Simulation summary

Na3SbTe3 (P31m)
functional: r2SCAN+rVV10
formation energy per atom: -0.6 eV per atom

ThOF2 (#11)
functional: r2SCAN meta-GGA
formation energy per atom: -4.3 eV per atom
experiment: ThOF2 (phase not stated): formation enthalpy = -401 kcal/mol (298 K)

vacancy-ordered double perovskite Rb2TeCl6 (#225)
functional: r2SCAN+rVV10
formation energy per atom: -1.6 eV per atom
experiment: formation enthalpy = -1237 kJ/mol (single crystal, 298 K)

LiMn2F6 (#150)
functional: r2SCAN+U
formation energy per atom: -2.9 eV per atom

CaGdAlO4 (#107)
functional: GGA-PBE
formation energy per atom: -3.2 eV per atom

Rb2LiGaF6 (#225)
functional: r2SCAN+rVV10
formation energy per atom: -3.1 eV per atom

NbBr5 (#12)
functional: r2SCAN+D4
formation energy per atom: -1.0 eV per atom
experiment: NbBr5 (phase not stated): formation enthalpy = -131.53 kcal/mol (298 K)

NaTl2O2F3 (R-3m)
functional: r2SCAN+rVV10
formation energy per atom: -1.7 eV per atom

Sr3Ga2As4 (#15)
functional: HSEsol
formation energy per atom: -1.0 eV per atom

BaLaMgTaO6 (#216)
functional: HSE06 hybrid DFT
formation energy per atom: -3.1 eV per atom

Mn3ReO6 (P1)
functional: r2SCAN+U
formation energy per atom: -1.9 eV per atom

AsH3 (R3)
functional: rev-vdW-DF2
formation energy per atom: 0.1 eV per atom